DFT results

stack of two identically oriented MoS2 monolayers gliding from the AbA BcB to the AbA CaC arrangement, at +4% biaxial strain, sites lettered from the bottom, anions in capitals by DFT (LDA) (remark: not checked against measurements; the LDA lacks long-range dispersion) -> interlayer binding energy 13.61 meV/Å^2
a shorted capacitor of polar (Pca21) Hf0.5Zr0.5O2 (001) between Ti-ended TiN(111) electrodes, 8 cation planes thick, ordered alloy, rock-salt TiN strained to fit the film, abrupt single-domain model, polarization counted from cubic fluorite, with 1/2 O added for each outermost cation at its top interface, polarized away from the top interface by RPBE on r2SCAN+rVV10 geometries (remark: the same calculation in HSE06 missed its lab check; the film became distorted at an interface) -> electron barrier Φe at the interface with negative bound polarization charge 0.59 eV, electron barrier height for polarization directed toward the interface 0.46 eV, Φp (P pointing away from the interface) 3.54 eV, depth of the valence-band maximum below the electrode Fermi level (P toward the interface) 3.67 eV